crystal, symmetry, case, method, remark, result
tetragonal Cu2O, I41/amd, "(112) facet, Cu-terminated, with O beneath", r2SCAN, -, calculated forbidden gap width at the crystal surface 0.24 eV
ErZn11Al, C2/m, -, r2SCAN, -, volume per atom 15.2 Å3/atom
3C-SiC, F-43m, Na replacing Si, HSE06, further charges may be stable, zero-phonon line for hole capture in charge state -1 1.68 eV; E_rel (h⁺ capture at q = -1) 0.34 eV; avg. phonon energy (h⁺ capture at q = -1) 76 meV; lower limit on the Huang–Rhys factor for hole capture by a center of charge -1 4.5; classical hole capture barrier (q = -1) 1.32 eV; emission peak energy for radiative hole capture in charge state -1 1.34 eV
monoclinic MgGa2TeO6, C2/c, "(100) facet, Ga-terminated, with O beneath", r2SCAN, -, E_CBM − ESS (lowest unoccupied surface state) 0.41 eV; mean in-plane tensile surface stress -0.4 N/m
Pb0.25Mn0.75Se, Fm-3m, random solid solution, r2SCAN+rVV10, -, ΔEf -0.79 eV/atom
Mg2HgCdS4, I-42m, Mg vacancy, r2SCAN with HSE06 band edges, further charges may be stable, number of unpaired electrons in the +4 charge state 0.00; number of unpaired electrons in the +3 charge state 1; number of unpaired electrons in the +2 charge state 0.00; number of unpaired electrons in the 0 charge state 0.00; number of unpaired electrons in the -1 charge state 1; number of unpaired electrons in the -2 charge state 0.00
tetragonal Rb2Cu2TiS4, P42/mcm, "vacant Ti site, in the growth that favours it most", r2SCAN with HSE06 band edges, further charges may be stable, formation energy E_f of the defect with charge -4 for a Fermi level at the top of the valence band 10.63 eV
ZrP2O7, Pnnm, self-trapped electron, r2SCAN, "The perfect crystal gains by a distortion that a defect or a carrier set off in another calculation, so it is probably unstable at 0 K, and these numbers are for the undistorted form", polaron self-trapping energy 0.84 eV; depth of the level below the bottom of the conduction band 2.05 eV; lattice distortion energy 1.21 eV; barrier height for site-to-site hopping 0.34 eV
triclinic PuPS4, P-1, -, HSE06, -, calculated Eg (monolayer) 2.81 eV
monoclinic CuTa2(P2O7)3, P21/c, "neutral vacant P site, site 4e at 0.19 0.6 0.34, P-rich", r2SCAN, -, formation energy before geometry optimization 15.35 eV; net magnetic moment change Δμ 3 Bohr magnetons
SrCuSbOSe2, P21/m, "Cu migration by the vacancy mechanism, charge: 1, path: the easiest", r2SCAN on a learned potential's paths, -, migration barrier Em 0.39 eV
HgZn2S3, Fdd2, "V on Zn's site, site 8a at 0 0 1.0, in the growth that favours it most", r2SCAN with HSE06 band edges, -, defect formation energy with EF halfway between the VBM and CBM 0.56 eV
rhombohedral Bi3AsTe6, R3m, "vacant Te site, site 3a at 0 0 0.7", DD-RSH-CAM, further charges may be stable, (0/2+) CTL above the VBM 0.44 eV; (0/2+) CTL below the CBM 0.07 eV
ThCr2Si2-type PrCo2P2, -, "(001) facet, terminated by half a layer of Pr, with P beneath", r2SCAN, -, work function Φ 2.01 eV
monoclinic LiHo3Ge2O8F2, C2/c, vacant F site, r2SCAN with HSE06 band edges, further charges may be stable, number of unpaired electrons in the +1 charge state 0.00; number of unpaired electrons in the 0 charge state 1; number of unpaired electrons in the -1 charge state 0.00
Pd5TlAs, P4/mmm, "(001) surface, ending in 2 Pd over As", r2SCAN, -, work function Φ 5.01 eV